1. Ba2SnPbHf4O12 (Pmm2): revPBE (remark: doubtful: it includes the strain energy of another functional's geometry) energy of mixing from BaPbHf2O6 and BaSnHf2O6 in the Amm2 structure -0.474 meV/atom